{"formula": "La₄S₅O", "sg": "#8", "xc": "MACE-MPA-0 (machine-learned potential)", "energy of formation [eV/atom]": -2.4}
{"formula": "TaV₂Co₆Ni₃", "sg": "#166", "xc": "DFT-r2SCAN", "remark": "doubtful", "density [g/cm³]": 9.979, "mean distance to the nearest neighbour [Å]": 2.460, "lattice constant a [Å]": 5.036, "lattice constant c [Å]": 18.46, "mean distance from V to its 12 nearest neighbours [Å]": 2.521, "mean distance from Ta to its 12 nearest neighbours [Å]": 2.542}
{"formula": "HgZnSe2", "sg": "P3m1", "xc": "PET-OMAD-S (machine-learned potential)", "bulk modulus [GPa]": 55}
{"formula": "TaMoS₄", "sg": "#187", "xc": "PBE+D3(BJ)", "energy of formation [eV/atom]": -1.1}
{"formula": "scheelite-type HfSiO4", "sg": "I41/a", "case": "(001) surface, 5.3 Å film", "xc": "DFT-PBE", "mean distance to the nearest neighbour [Å]": 1.739, "distance between the film's outermost nuclei [Å]": 4.297, "shortest distance between two atoms [Å]": 1.669}
{"formula": "Mg2PdZn", "sg": "P4/mmm", "case": "(110) surface, 6.8 Å film", "xc": "revPBE", "density of states within about 0.2 eV of the Fermi level [states/eV per atom]": 0.339}
{"formula": "hcp Mg", "sg": "#194", "case": "(0001) surface plane, 12.8 Å slab", "xc": "EAM (force field)", "surface energy [J/m2]": 0.4, "experiment": "Mg (P63/mmc): mean surface energy 0.79 J/m²"}
{"formula": "Ni₂CuAl₃", "sg": "#65", "xc": "DFT-PBE", "volume [Å³/atom]": 13}
{"formula": "Zr₁₀CuAuSn₆", "sg": "#162", "xc": "DFT-PBE", "density [g/cm³]": 8.030, "mean distance to the nearest neighbour [Å]": 2.882, "lattice constant a [Å]": 8.724, "lattice constant c [Å]": 5.915, "mean distance from Cu to its 8 nearest neighbours [Å]": 2.809, "mean distance from Au to its 8 nearest neighbours [Å]": 2.858}
{"formula": "Ge₂SSe", "sg": "#11", "case": "2D sheet, 3 monolayers", "xc": "rev-vdW-DF2", "remark": "doubtful", "mean electron mass [m_e]": 2.11}
{"formula": "MoSi₃C₄", "sg": "#156", "case": "neutral C self-interstitial, 32 atoms/cell", "xc": "RPBE", "density of states within about 0.4 eV of the Fermi level [states/eV per atom]": 0.242}
{"formula": "Cd₂AsCl", "sg": "#156", "case": "(112̄0) surface plane, 9.0 Å slab", "xc": "DFT-PBE", "ionization energy [eV]": 5.1}